With DFT (PBEsol), we obtain for TaNb3Ti2C3 [P3m1] (remark: without LO-TO splitting) an ω_max(Γ) of 658 1/cm.